Formula  Space group  Case  Theory  Remark  Result
β-Ga2O3  C2/m  Ca on Ga's site next to Li on Ga's site, charge -1, on the Ga site with 4 O at 1.84 to 1.87 Å and the Ga site with 6 O at 1.94 to 2.07 Å  r2SCAN  -  mean Bader charge on 2 O atoms at 3.4 Å from the defect centre -1.33 e; q$_{Bader}$(O) for one atom 4.0 Å from the defect center -1.31 e; q$_{Bader}$(Ga) for one atom 4.1 Å from the defect center 1.99 e; mean Bader charge on 2 O atoms at 4.1 Å from the defect centre -1.31 e; q$_{Bader}$(O) for one atom 4.6 Å from the defect center -1.31 e
monoclinic ZrO$_2$  -  H–Sc defect pair ($\mathrm{H_{i}}$–$\mathrm{Sc_{Zr}}$), charge 0  r2SCAN  -  q$_{Bader}$(O) for one atom 2.9 Å from the defect center -1.35 e; mean Bader charge on 2 O atoms at 3.1 Å from the defect centre -1.35 e; q$_{Bader}$(O) for one atom 3.2 Å from the defect center -1.30 e; mean Bader charge on 2 Zr atoms at 3.3 Å from the defect centre 2.66 e; q$_{Bader}$(O) for one atom 3.6 Å from the defect center -1.36 e; q$_{Bader}$(O) for one atom 3.7 Å from the defect center -1.36 e
hydroxylated α-Al$_2$O$_3$(0001) slab carrying 15.3 bridging OH groups per square nanometer of surface  -  O atom (in C5CrO5; bonded to C; 5.4 Å above the adsorbate-free surface's top heavy atom) of the adsorbed product of the step Cr(CO)6 → Cr(CO)5* + CO, coverage 0.73 per nm²  r²SCAN on r²SCAN+rVV10 geometries  the product may have lower forms  O Bader charge (ground state) -1.16 e; QTAIM charge of O in the presence of the core hole, including the hole's charge -0.67 e; core-hole-induced increase in the adsorbate's Bader electron count (overestimates CT) 0.15
rhombohedral LaAlO3  R-3c  Si on Al's site next to a vacancy of O, charge +1  r2SCAN  -  mean Bader charge on 4 O atoms at 2.1 Å from the defect centre -1.58 e; q$_{Bader}$(La) for one atom 2.7 Å from the defect center 2.05 e; q$_{Bader}$(O) for one atom 2.8 Å from the defect center -1.56 e; mean Bader charge on 2 La atoms at 2.8 Å from the defect centre 2.08 e; q$_{Bader}$(La) for one atom 2.9 Å from the defect center 2.11 e; q$_{Bader}$(Al) for one atom 2.9 Å from the defect center 2.37 e
ordered Hf$_{0.5}$Zr$_{0.5}$O$_2$  Pc  vacancy–Sc defect pair ($\mathrm{Va_{O}}$–$\mathrm{Sc_{Hf}}$), polar orthorhombic phase, Hf and Zr in alternate (001) planes, charge -1, on the O site with 2 Hf at 2.13 to 2.25 Å and 2 Zr at 2.13 to 2.26 Å, atom: O with 1 Hf at 2.01 Å, 1 Zr at 2.12 Å and 1 Sc at 2.14 Å, 2.1 Å from the defect  r2SCAN  the vacancy's electrons may be shared out unevenly  net Bader charge on O in the ground state -1.32 e; O Bader charge variation ΔQ with respect to the perfect lattice 0.00 e
monoclinic HfO$_2$  P2$_1$/c  S–In defect pair ($\mathrm{S_{O}}$–$\mathrm{In_{Hf}}$), charge +1, on the O site with 3 Hf at 2.04 to 2.14 Å  r2SCAN  -  q$_{Bader}$(O) for one atom 4.8 Å from the defect center -1.33 e; q$_{Bader}$(O) for one atom 4.9 Å from the defect center -1.34 e; q$_{Bader}$(O) for one atom 5.2 Å from the defect center -1.34 e; q$_{Bader}$(Hf) for one atom 5.4 Å from the defect center 2.66 e
α-cristobalite SiO$_2$(101) slab with single (Q3) silanols at a coverage of 4.9 nm⁻²  -  surface O atom (bonded to H and Si, and to Zr of the adsorbate; level with the adsorbate-free surface's top heavy atom) beside intact adsorbed Zr(OiPr)4, coverage 0.61 per nm²  r²SCAN on r²SCAN+rVV10 geometries  at best metastable, as a reacted form is lower  O Bader charge (ground state) -1.49 e; QTAIM charge of O in the presence of the core hole, including the hole's charge -0.91 e
hydroxylated hexagonal La$_2$O$_3$(0001) with a surface OH concentration of 10.0 × 10¹⁴ cm⁻²  -  surface O atom (bonded to 3 La, and to Al of the adsorbate; 0.7 Å below the adsorbate-free surface's top heavy atom) beside the adsorbed product of the step O-H* + AlMe2Cl → O-AlMeCl* + CH4, coverage 0.83 per nm²  r²SCAN on r²SCAN+rVV10 geometries  one of several forms of this termination; the surface is metastable, as it has a lower form; the product may have lower forms; a little less sure, as it converged slowly  QTAIM charge of O in the presence of the core hole, including the hole's charge -0.90 e